Calculated properties

When Al₂GaP₂Sb (100) (space group I4̄m2, tetragonal) (10.0-Å-thick slab) is calculated with DFT-PBEsol, the specific surface energy is 0.7 J m-2. We ran hybrid DFT (HSE06) on the (100) surface of Np (space group P4/nmm) (4.6 Å film) (remark: doubtful: it includes the strain energy of another functional's geometry) and found that its specific surface energy is 1.7 J m-2. When GaBN₂ (112̄0) (space group P3m1, trigonal) (8.6-Å-thick slab) is calculated with SevenNet-0 (machine-learned potential), the specific surface energy is 0.3 J m-2. When Si₅C₃ (112̄0) (space group P3m1, trigonal) (6.3-Å-thick slab) is calculated with MS-PBEl (remark: doubtful: it includes the strain energy of another functional's geometry), the specific surface energy is 1.4 J m-2. We ran PET-OMat-S (machine-learned potential) on the (110) surface of RuCuZn2 (space group Fm-3m) (4.2 Å film) and found that its specific surface energy is 1.3 J m-2. We ran hybrid DFT (HSE06) on Sn₃Rh₂RuMg₃ (101̄0) (space group P6̄2m, hexagonal) (19.5-Å-thick slab) (remark: doubtful: it includes the strain energy of another functional's geometry) and found that its specific surface energy is 1.3 J m-2. When GaTi₂Si₃ (010) (space group Amm2, orthorhombic) (3.6-Å-thick slab) is calculated with DFT-PBEsol, the specific surface energy is 2.2 J m-2. We ran DFT (r2SCAN) on CsCl-type PdCa (110) (space group Pm3̄m, cubic) (7.4-Å-thick slab) and found that its specific surface energy is 0.8 J m-2. We ran PET-MAD-S 1.6 (machine-learned potential) on PtCs₂F₆ (112̄0) (space group P3̄m1, trigonal) (9.3-Å-thick slab) and found that its specific surface energy is 0.4 J m-2. We ran DFT-PBEsol on the (10-10) surface of Sr2PtSn6 (space group P-3m1) (11.6 Å film) and found that its specific surface energy is 0.5 J m-2. When Y₄Mg₅Ca (101) (space group P4/mmm, tetragonal) (11.1-Å-thick slab) is calculated with DFT (LDA) (remark: doubtful: it includes the strain energy of another functional's geometry), the specific surface energy is 1.2 J m-2. We ran hybrid DFT (HSE06) on Sn₂AuSb (101̄0) (space group R3̄m, rhombohedral) (4.8-Å-thick slab) (remark: doubtful: it includes the strain energy of another functional's geometry) and found that its specific surface energy is 0.3 J m-2. When the (001) surface of AgAl (space group Fd-3m) (10.0 Å film) is calculated with DFT (r2SCAN), the specific surface energy is 1.1 J m-2. When CuCs₅Sb₂ (112̄0) (space group R3̄m, rhombohedral) (9.5-Å-thick slab) is calculated with DFT (LDA) (remark: doubtful: it includes the strain energy of another functional's geometry), the specific surface energy is 0.4 J m-2. When B₄NP₂As (010) (space group Cm, monoclinic) (6.1-Å-thick slab) is calculated with hybrid DFT (HSE06) (remark: doubtful: it includes the strain energy of another functional's geometry), the specific surface energy is 0.5 J m-2. When the (110) surface of OsRuP4 (space group P2/m) (5.0 Å film) is calculated with hybrid DFT (HSE06) (remark: doubtful: it includes the strain energy of another functional's geometry), the specific surface energy is 1.2 J m-2.